Calculated properties

- B6PN5 (space group P31m, No. 157): PBEsol Vickers hardness (empirical estimate) 45.46 GPa, longitudinal speed of sound in a polycrystal 14.59 km/s, transverse speed of sound in a polycrystal 9.427 km/s, elastic Debye temperature 1628 K
- InAl3AsPSb2 (space group Pmm2): PBE Vickers hardness (empirical estimate) 4.745 GPa, longitudinal speed of sound in a polycrystal 4.853 km/s, transverse speed of sound in a polycrystal 2.756 km/s, elastic Debye temperature 302.8 K
- AlInPSb (space group Cm): PBE Vickers hardness (empirical estimate) 4.497 GPa, longitudinal speed of sound in a polycrystal 4.628 km/s, transverse speed of sound in a polycrystal 2.610 km/s, elastic Debye temperature 284.8 K
- GaB3P4 (space group P-43m): LDA Vickers hardness (empirical estimate) 17.79 GPa, longitudinal speed of sound in a polycrystal 9.213 km/s, transverse speed of sound in a polycrystal 5.770 km/s, elastic Debye temperature 799.4 K
- AlGa2B3P6 (space group Cm, No. 8): PBE Vickers hardness (empirical estimate) 11.38 GPa, longitudinal speed of sound in a polycrystal 7.846 km/s, transverse speed of sound in a polycrystal 4.779 km/s, elastic Debye temperature 622.0 K
- ordered AlAs0.25P0.75 (space group P-43m, No. 215): PBE Vickers hardness (empirical estimate) 6.832 GPa, longitudinal speed of sound in a polycrystal 7.226 km/s, transverse speed of sound in a polycrystal 4.121 km/s, elastic Debye temperature 490.5 K
- Al4As3P (space group P-43m): PBE Vickers hardness (empirical estimate) 6.270 GPa, longitudinal speed of sound in a polycrystal 6.182 km/s, transverse speed of sound in a polycrystal 3.544 km/s, elastic Debye temperature 413.2 K
- ordered Al0.75Ga0.25P0.25As0.5Sb0.25 (space group Cm, No. 8): PBE Vickers hardness (empirical estimate) 5.736 GPa, longitudinal speed of sound in a polycrystal 5.438 km/s, transverse speed of sound in a polycrystal 3.139 km/s, elastic Debye temperature 357.7 K
- Al4P3N (space group P-43m, No. 215): PBE Vickers hardness (empirical estimate) 8.422 GPa, longitudinal speed of sound in a polycrystal 8.273 km/s, transverse speed of sound in a polycrystal 4.737 km/s, elastic Debye temperature 598.5 K
- In3Al3Sb2PAs3 (space group P31m, No. 157): PBE Vickers hardness (empirical estimate) 4.311 GPa, longitudinal speed of sound in a polycrystal 4.472 km/s, transverse speed of sound in a polycrystal 2.498 km/s, elastic Debye temperature 272.8 K
- willemite-II silicon nitride: r2SCAN Vickers hardness (empirical estimate) 24.87 GPa, longitudinal speed of sound in a polycrystal 11.91 km/s, transverse speed of sound in a polycrystal 6.875 km/s, elastic Debye temperature 1071 K [expt.: Si3N4 (phase not stated): Vickers hardness = 17 GPa, longitudinal speed of sound = 10607 m/s (ceramic), transverse speed of sound = 6000 m/s (ceramic, hot isostatically pressed, acoustic microscopy pulse echo), Debye temperature = 1150 K]
- In2GaP3 (space group Cmc21): PBE Vickers hardness (empirical estimate) 5.468 GPa, longitudinal speed of sound in a polycrystal 5.036 km/s, transverse speed of sound in a polycrystal 2.853 km/s, elastic Debye temperature 325.6 K
- ordered Sn0.25Si0.75C (space group P-43m, No. 215): PBE Vickers hardness (empirical estimate) 22.03 GPa, longitudinal speed of sound in a polycrystal 9.300 km/s, transverse speed of sound in a polycrystal 5.752 km/s, elastic Debye temperature 829.1 K
- Al6Sb5P (space group Cm, No. 8): PBE Vickers hardness (empirical estimate) 4.681 GPa, longitudinal speed of sound in a polycrystal 4.931 km/s, transverse speed of sound in a polycrystal 2.819 km/s, elastic Debye temperature 305.5 K
- ordered Al0.25In0.75N (space group P-43m, No. 215): PET-OMat-S (machine-learned potential) Vickers hardness (empirical estimate) 10.54 GPa, longitudinal speed of sound in a polycrystal 6.109 km/s, transverse speed of sound in a polycrystal 3.381 km/s, elastic Debye temperature 459.5 K
- ordered AlSb0.75As0.25 (space group P-43m, No. 215): MACE-MPA-0 (machine-learned potential) Vickers hardness (empirical estimate) 4.031 GPa, longitudinal speed of sound in a polycrystal 4.747 km/s, transverse speed of sound in a polycrystal 2.568 km/s, elastic Debye temperature 280.6 K